When Cd$_3$ZnTe$_3$Se [#160] is calculated with PBE, the energy of mixing from Cd3ZnTe4 and Cd3ZnSe4 in the P-43m structure is 11.15 meV/atom and the hole mass (harmonic mean over directions) is 0.178 m_e.

When layered LiNbO$_2$(11$\bar{2}$0) surface (slab thickness = 7.2 Å) is calculated with HSE06, the ionization potential is 3.27 eV.

We ran r2SCAN+D3(BJ) on a sheet of In$_2$TeSe [#156] (1-layer) and found that its cleavage energy is 0.25 J/m².

We ran TPSS on a mercury-on-aluminum substitution in AlBN$_2$ [#26] (doped with 25% mercury) and found that its net spin moment of the cell is 1 μB and its largest spin moment on one atom is 0.238 μB.

We ran rev-vdW-DF2 on PtPd(110) surface [#141] (slab thickness = 7.0 Å) and found that its work function is 5.11 eV.

When a sheet of Fe$_2$STe is calculated with WC (remark: doubtful), the work function is 4.88 eV.

When a zinc-on-indium substitution in InSb [#156] (1/18 substitution) is calculated with LDA (remark: doubtful: it includes the strain energy of another functional's geometry), the substitution energy is 0.64 eV.

When a sheet of Sb$_6$SSe$_4$Te$_4$ [#8] (2-layer slab) is calculated with rVV10, the cleavage energy is 0.42 J/m².

When CoPtAl$_2$(110) surface [#123] (slab thickness = 8.5 Å) is calculated with PBE, the net magnetic moment is 0.02 μB per atom.

We ran SevenNet-0 (machine-learned potential) on F substituting for O (next to 1 Nb and 1 Ti) in Pb2TiNbO6 [P4/mmm] (1 in 18) and found that its substitution energy is 0.10 eV.

We ran TPSS on Cd$_5$Se$_4$Te(100) surface [#119] (slab thickness = 6.7 Å) (remark: doubtful: it includes the strain energy of another functional's geometry) and found that its surface energy is 0.26 J/m².

When a sheet of MnGeCl$_6$ [#146] (1-layer) is calculated with LDA, the electron affinity is 5.50 eV.